formula; symmetry; case; method; remark; result; observed
Ca₂HfZrSb₄; P2/m; neutral Sb-on-Hf antisite, 32 atoms per supercell; MS-PBEl; -; DOS near E_F (about ±0.4 eV) 0.244 states/eV per atom; -
TiRhPdGa; I-4m2; Pb substitutional on Ga, 1 in every 8 substituted; PET-MAD-S 1.6 (machine-learned potential); -; substitution energy 1.71 eV; -
In3As2Sb; Cmc21; (110) surface, 4.3 Å film; LDA; -; calculated direct gap E_g,dir 1.808 eV; -
Cs₂MgBr₂Cl₂; I4/mmm; -; MS1; -; "directionally averaged hole effective mass (harmonic mean) 2.171 m_0; ΔH_mix relative to Cs₂MgCl₄ (I4/mmm) and Cs₂MgBr₄ (I4/mmm) -10.92 meV/atom"; -
MgYAlGe2; P3m1; Li substituting for Mg, 11.1% Li; HSE12; -; DOS near E_F (about ±0.4 eV) 0.099 states/eV per atom; -
SrCu₂O₃; Cmmm; H substitutional on O (6-fold site), 1 in every 18 substituted; HSE06; doubtful: the cell isn't fully relaxed; substitution energy 2.30 eV; -
NbV₆Mo₂(100) surface; C2/m; 9.1 Å thick; HISS; -; work function φ 3.75 eV; -
LiAg₃Cu₂P₂S₈; C2; -; PBEsol; -; E_form -0.37 eV per atom; -
In₅N₂As₂Sb(11-20) surface; R3m; 6.0 Å thick; PET-OMAD-S (machine-learned potential); -; surface energy σ 0.40 J m⁻²; -
La₂CoAg(110) surface; P2₁/m; 10.3 Å thick; HSE06; -; work function φ 2.82 eV; -
Mg2Zn3Te5; I-4m2; neutral Zn vacancy (site 1 of 2), 30-atom cell; r²SCAN; -; "average outward displacement of the defect's nearest neighbors -0.093 Å; maximum host-atom displacement 0.135 Å"; -
GaB2N3; Amm2; -; HSE06; -; directionally averaged hole effective mass (harmonic mean) 1.907 m_0; -
TiNb₂Mo₅; I4/mmm; Ta substitutional on Ti, 1 in every 4 substituted; SevenNet-l3i5 (machine-learned potential); -; substitution energy 0.24 eV; -
elpasolite Rb₂NaTiF₆; -; Cl substitutional on F, 1 in every 24 substituted; r²SCAN+D3(BJ); doubtful: the cells may differ in a second way, such as a distortion that only some of them made, so their differences needn't come from the stated change; substitution energy 1.74 eV; -
K₂NbRuO₆; Fm-3m; neutral C at an interstitial site, 30-atom supercell, elemental reference states; PBEsol; -; energy of formation 2.88 eV; -
La₆IrCo(10-10) surface; R-3; 5.9 Å thick; r²SCAN; -; DOS near E_F (about ±0.2 eV) 1.077 states/eV per atom; -
Cd₃Hg₂Te₅(100) surface; Imm2; 4.6 Å thick; HSE06; -; surface energy σ 0.15 J m⁻²; -
NaMg2AlSe2S2; Fmm2; -; r²SCAN; -; m_e* 0.27 m_0; -
Fe₄Co₃Pd(100) surface; I4/mmm; 3.8 Å thick; PBEsol; -; surface energy σ 2.43 J m⁻²; -
AgCl; R3m; -; HSE06; -; "calculated width of the largest electronic gap close to E_F 2.718 eV; calculated HOMO-LUMO gap 2.718 eV"; AgCl (Fm-3m): band gap = 3.27 eV (indirect)
Sr₂NiAuN; P4/mmm; -; PBEsol; -; DOS near E_F (about ±0.4 eV) 0.484 states/eV per atom; -
Cs₃KCl₄; Cmmm; -; HSE06; -; "calculated width of the largest electronic gap close to E_F 6.081 eV; calculated HOMO-LUMO gap 6.081 eV"; -
TlInF3; C2/m; (110) surface, 8.4 Å film; HISS; -; electron affinity (EA) 2.65 eV; -
LaPt₃Al₂; P6/mmm; -; HISS; -; DOS near E_F (about ±0.4 eV) 0.277 states/eV per atom; -